amorphous HfO<sub>2</sub> with 6.7 OH/nm², reaction C6H13S* + H* → HexSH at a full inhibitor layer of hexanethiol (bound by HexSH + OH* → C6H13S* + H2O; 4.2 per nm²), 1.19 nm² cell
functional: transition-state theory on r2SCAN+rVV10
remark: this method missed its lab check on layers' densities and losses; one patch of a glass that a learned potential made
log10 of the rate constant of desorption of the gaseous product in s⁻¹ (250 °C): 8.8

amorphous SiO<sub>2</sub> with a methylated surface, used as a model of SiOCH, having 2.8 Si-CH<sub>3</sub> and 1.4 OH per square nanometer, reaction C6H15Si* + H2 → C6H16Si + H* at a full inhibitor layer of butyl(dimethylamino)dimethylsilane (bound by SiMe2(nBu)(NMe2) + H* → SiC6H15* + C2H7N; 0.7 per nm²), 1.45 nm² cell, gas at 10 Pa
functional: transition-state theory on r2SCAN+rVV10
remark: this method missed its lab check on layers' densities and losses; one patch of a glass that a learned potential made; the slab may have a lower form
log10 of the rate constant of desorption of the gaseous product in s⁻¹ (250 °C): 13.0
log10 of the reaction probability per collision (250 °C): -27.7

amorphous Si<sub>3</sub>N<sub>4</sub> surface with 4.3 NH<sub>2</sub> nm⁻² and 4.3 NH nm⁻², reaction N-H* + MoO2Cl2 → N-MoO2Cl* + HCl at a full inhibitor layer of butanoic acid (bound by nPrCOOH + NH2* → C4H7O2* + NH3; 4.3 per nm²), 1.16 nm² cell, gas at 10 Pa
functional: transition-state theory on r2SCAN+rVV10
remark: not checked against measurements; its edge-sharing tetrahedra may be unusually reactive; one patch of a glass that a learned potential made; the slab has a lower form; with estimated vibrations
log10 of the rate constant of desorption of the gaseous product in s⁻¹ (400 °C): 11.6
log10 of the reaction probability per collision (400 °C): -8.2

amorphous Al<sub>2</sub>O<sub>3</sub> with 7.2 OH/nm², reaction CHO2* + H* → HCOOH at a full inhibitor layer of HCOOH (bound by HCOOH + OH* → CHO2* + H2O; 4.5 per nm²), 1.11 nm² cell
functional: transition-state theory on r2SCAN+rVV10
remark: this method missed its lab check on layers' densities and losses; one patch of a glass that a learned potential made; other bonds change too; the slab has a lower form
log10 of the rate constant of desorption of the gaseous product in s⁻¹ (250 °C): 12.5

amorphous TiO2 with 4.1 OH per nm², carrying the product of Ru(dmbd)(CO)3 → Ru(dmbd)(CO)2* + CO, reaction Ru(dmbd)(CO)2* + H2 → Ru(dmbd)(CO)2(H2) (which leaves the surface), 1.46 nm² cell, gas at 10 Pa
functional: transition-state theory on r2SCAN+rVV10
remark: not checked against measurements; one patch of a glass that a learned potential made
log10 of the rate constant of desorption of the gaseous product in s⁻¹ (250 °C): 11.4
log10 of the reaction probability per collision (250 °C): -5.2

Cu(111) (clean surface), reaction C2H5* → C2H4 + H* at a full inhibitor layer of iodoethane (bound by EtI → C2H5* + I*; 2.7 per nm²), 1.48 nm² cell
functional: transition-state theory on r2SCAN+rVV10
remark: this method missed its lab check on layers' densities and losses
log10 of the rate constant of desorption of the gaseous product in s⁻¹ (250 °C): 12.5

H/Si(110) (1 H on each first-layer Si), reaction Si-H* + SiH3Me → Si-SiH2Me* + H2 (SiH3Me = methylsilane), 1.25 nm² cell, gas at 10 Pa
functional: transition-state theory on rev-vdW-DF2//r2SCAN+rVV10
remark: not checked against measurements
log10 of the rate constant of desorption of the gaseous product in s⁻¹ (250 °C): 11.5

Ru(0001) (clean surface), reaction C5H14NSi* + NH3 → SiMe3(NMe2) + NH2* at a full inhibitor layer of (dimethylamino)trimethylsilane (bound by SiMe3(NMe2) → SiC5H14N* + ½ H2; 1.9 per nm²), 1.57 nm² cell, gas at 10 Pa
functional: transition-state theory on r2SCAN+rVV10
remark: this method missed its lab check on layers' densities and losses
log10 of the rate constant of desorption of the gaseous product in s⁻¹ (250 °C): 9.6
log10 of the reaction probability per collision (250 °C): -9.5